HISS predicts that a Si vacancy near the interface of SiO2 on the polar faces of 4H-SiC (1.3 Å into the 4H-SiC from interface 2, the C face, (000-1), of 4H-SiC against SiO2, at a site bonded to 4 C) (remark: one site in one model; the defect moves or rebonds away from this site; the same calculation in HSE06 missed its lab check) has a position of the +2/+1 charge transition level relative to the valence-band maximum of 4H-SiC of 1.34 eV and a position of the +1/-1 charge transition level relative to the valence-band maximum of 4H-SiC of 2.94 eV.